Simulation summary

1. Si-substituted anatase TiO2 (1 Si on Ti sites per 8 formula units), (101) film coherently strained by -2% in plane, Cm space group: r²SCAN+rVV10 (remark: not checked against measurements) mean bond length of Ti 1.930 Å, shortest bond of Ti 1.880 Å, effective coordination number of Ti 5.9, largest displacement of Ti from its ideal site 0.16 Å, mean bond length of Si 1.789 Å, shortest bond of Si 1.756 Å
2. dissociation of adsorbed SiCl2I2 into SiCl2I* and I* on Si-terminated t-WSi2(112) (tetragonal): harmonic transition-state theory on rev-vdW-DF2 (remark: this method missed its lab check on barriers) log10 of the backward rate constant in s⁻¹ (300 °C, per site at unit coverages) 6.7, log10 of the reaction probability per collision from the gas (300 °C) 0.0
3. an isolated pair of neutral Sb and Pb atoms, lowest electronic state found, classical scattering by the repulsive part of the potential, by centre-of-mass energy: scalar-relativistic PBE0 (remark: not checked against measurements) momentum-transfer cross section (at 100 eV) 5.98 Å², momentum-transfer cross section (at 300 eV) 3.97 Å², momentum-transfer cross section (at 1000 eV) 2.32 Å², momentum-transfer cross section (at 3000 eV) 1.30 Å²
4. amorphous Al2O3, reaction Al-O + CH3OH → Al-OCH3 + H-O of one molecule with one Al-O bond, at one 1.73 Å bond picked for a low transition state, with the attacked Al bonded to 4 O, and the leaving O to 3 Al at angles of 127° and 134° to the bond: r²SCAN+rVV10 (remark: barely checked against measurements; a learned potential made the glass; other bonds change too; probably about 0.2 eV too low, to judge by coupled cluster on molecules; the search is unsure in glasses with a metal; includes the molecule's move from another atom, where it may react more easily; the attacked bond doesn't fully break) activation barrier (from the molecule's lowest state beside the bond) 0.33 eV
5. a 4-layer stack of BN in Ab Bc Ca Bc stacking, sites lettered from the bottom, anions in capitals: HSE06 on r²SCAN+rVV10 geometries (remark: not checked against measurements) share of the conduction band minimum on layer 1 from the bottom 10 %, share of the conduction band minimum on layer 2 from the bottom 29 %, share of the conduction band minimum on layer 3 from the bottom 52 %, share of the conduction band minimum on layer 4 from the bottom 10 %
6. monoclinic Ga2O3, N interstitial, charge -1, at a 3-fold site of O, Cs symmetry, local vibrational mode: the only one, mainly a stretch of O-N: HSE06 at r²SCAN's lattice (remark: its lab check passed, but had no case like this) harmonic wavenumber 1089 cm-1
7. Cl in place of one Ru atom in the top plane of the Ru(0001) surface, Cl relaxes off the site: RPBE on rescaled rev-vdW-DF2 geometries (remark: the same calculation in rev-vdW-DF2 missed its lab check on pure metals) substitution energy (Cl taken from gaseous HCl minus ½ H2, Ru returned to solid Ru) 0.14 eV, segregation energy (from the like site 4.2 Å deep, negative if this site is favored) -4.69 eV
8. amorphous SiO2 slab bearing 4.1 OH per square nanometer of surface, band of the bend of CH bonded to two C and Hf (the 6th highest in wavenumber of 6 such; 3 modes per cell) at the reacting site after the step O-H* + O-Hf(C5H5)(NMe2)2* → (O)2Hf(C5H5)(NMe2)* + HNMe2 (earlier: HfCp(NMe2)3 binds at O-H and loses NMe2 as HNMe2), 1.5 nm² per periodic cell: rev-vdW-DF2 (remark: such values missed their lab check in r2SCAN+rVV10; one small patch, and a learned potential made the glass; the product may have lower forms) harmonic wavenumber (intensity-weighted mean) 805 cm-1
9. Ta_Cu defect 1.0 Å beneath the Al-terminated (001) surface of θ-CuAl2: r²SCAN+rVV10 on rescaled rev-vdW-DF2 geometries (remark: the same calculation in rev-vdW-DF2 missed its lab check on pure metals; reference state: a whole plane shifted sideways, so it may depend on the slab's size) segregation energy (from the like site 3.5 Å deep, negative if this site is favored) -0.87 eV
10. the fourth transition state in the aqueous cleavage of the Si-O bond of Si(OH)F2-OSiH3 (a cluster model of SiO2) by HF2⁻ with NH4⁺, 3 further explicit waters, etchant at 1 mol/L, its parts already together, associative path; at this point: H transfer: ωB97M-V/SMD//B3LYP-D4 Si-O Wiberg bond order (bond to the leaving group) 0.43, intrinsic atomic orbital charge on the central Si 1.95 e, intrinsic atomic orbital charge on the leaving O -0.92 e
11. C2H4 adsorbate on non-crystalline InGaZnO4 with an areal density of 6.9 OH groups per nm², not dissociated, surface concentration 0.86E14 cm-2: r²SCAN+rVV10 (remark: one small patch, and a learned potential made the glass; the surface is metastable, as it has a lower form; a bond of the surface opens) deformation energy of the surface 2.60 eV, deformation energy of the adsorbate 2.66 eV, interaction energy of the deformed adsorbate and surface -6.06 eV, nonlocal dispersion term of the adsorption energy -0.26 eV, zero-point energy change on adsorption 0.14 eV, highest harmonic wavenumber of the adsorbate 3084 cm-1
12. the gas-phase dissociative electron attachment e⁻ + Sn(CF3) → Sn⁻ + CF3: B2GP-PLYP-D3(BJ)//ωB97X-D3(BJ) (remark: not checked against measurements) thermochemical threshold energy at 0 K 1.15 eV
13. adsorbate-free Co (0001) facet, surface Co atom (bonded to 9 Co, and to I of the adsorbate; level with the adsorbate-free surface's top heavy atom; one of 6 alike) beside reacted SiH2I2 (split into SiH (on Co), H (on Co) and 2 × I (on Co)), adsorbed at an areal density of 1.19/nm²: PBEsol ΔSCF on r²SCAN+rVV10 geometries (remark: its lab check passed, but had no case like this; other products may be lower; about the mean of a spin-split line) core-level Co 2p3/2 binding-energy shift (relative to the substrate's own line) -0.17 eV
14. O vacancy in amorphous In–Ga–Zn–O with a cation ratio In:Ga:Zn of 2:1:1, average over samples: HISS (remark: a learned potential made the glass; not checked against measurements) transition level below conduction band (+2/0, between each charge's most stable site) -0.01 eV
15. Si-I, B–Fe defect pair (B(Si)–Fe(i)), charge 0, spin 3/2, about C3v symmetry, nucleus: Si with 4 Si at 2.36 to 2.47 Å and 1 Fe at 2.41 Å, 2.41 Å from the atom with the most spin, mean of 3 alike: DD-PBE0 on HSE06 geometries (remark: the isotropic part lacks core polarization) isotropic ²⁹Si hyperfine coupling a -2.29 MHz, axial ²⁹Si hyperfine coupling b (A∥ = a + 2b) -2.05 MHz
16. MoOClBr⁺ → MoOCl⁺ + Br (gas phase): ωB97M-V//ωB97X-D3(BJ) (remark: not checked against measurements) dissociation energy at 0 K 2.74 eV
17. gas-phase dissociative electron attachment e⁻ + AlBr3(NCMe) → AlBr2(NCMe) + Br⁻, NCMe: acetonitrile: CCSD(T)//ωB97X-D3(BJ) (remark: not checked against measurements) thermochemical threshold energy at 0 K 1.28 eV
18. an isolated pair of neutral Mn and Br atoms, lowest electronic state found, classical scattering by the repulsive part of the potential, by centre-of-mass energy: scalar-relativistic Hartree-Fock (remark: not checked against measurements) momentum-transfer cross section (at 100 eV) 4.01 Å², momentum-transfer cross section (at 300 eV) 2.43 Å², momentum-transfer cross section (at 1000 eV) 1.27 Å², momentum-transfer cross section (at 3000 eV) 0.624 Å²
19. gaseous AlHMe, name: hydrido(methyl)aluminium: r²SCAN-D4//ωB97X-D3(BJ) adiabatic ionization energy 6.74 eV
20. noncentrosymmetric orthorhombic Pca2₁ polymorph of ZrO2, (001) film at +3% in-plane biaxial strain, single-domain switching, polar and nonpolar (spacer) layers trading places: r2SCAN (remark: the same calculation in r2SCAN+rVV10 missed its lab check; real films switch at far lower fields) intrinsic coercive field from the path's steepest slope (forward) 34.2 MV/cm, intrinsic coercive field from the path's steepest slope (backward) 30.5 MV/cm
21. LuNiC2 in Amm2, r2SCAN structure, axes a < b < c: r²SCAN + spin-orbit coupling + Boltzmann transport with a constant relaxation time (remark: the same calculation in r2SCAN missed its lab check on Hall coefficients for a constant mean free path; the lattice has imaginary phonons at 295 K in one or more functionals; a component's sign depends on the scattering that is assumed; so anisotropic that a polycrystal's value can lie far from the mean) ordinary weak-field Hall coefficient at 295 K (negative if electron-like) (field along a) 36.4 ×10⁻¹⁰ m³/C, ordinary weak-field Hall coefficient at 295 K (negative if electron-like) (field along b) 0.178 ×10⁻¹⁰ m³/C, ordinary weak-field Hall coefficient at 295 K (negative if electron-like) (field along c) 1.12 ×10⁻¹⁰ m³/C, ordinary weak-field Hall coefficient at 295 K (negative if electron-like) (averaged over directions) 12.6 ×10⁻¹⁰ m³/C
22. rock-salt TaC in Fm-3m, In on Ta's site: RPBE (remark: not checked against measurements) isotropic principal value of the elastic dipole (positive if it expands the crystal) 8.8 eV
23. RbTe6 in C2/c, r2SCAN structure, axes b < a < c: LAK + Boltzmann transport with a constant mean free path (remark: the same calculation in r2SCAN missed its lab check; without dispersion, so weakly bound layers or chains may lie too far apart; so anisotropic that a polycrystal's value can lie far from the mean; numerically unsure, as it hardly conducts in one direction) ordinary weak-field Hall coefficient at 295 K (negative if electron-like) (averaged over directions) 36.7 ×10⁻¹⁰ m³/C
24. the reaction Ni(iPr-amd)* → Ni(CH3CH(CH3)NC(CH3)NC(CH3)CH3)* + H* on Al/Ni-terminated NiAl(110), iPr-amd: N,N'-diisopropylacetamidinate: RPBE//rev-vdW-DF2 (remark: this method puts whole depositions too far uphill) reaction energy (each species adsorbed separately) 1.10 eV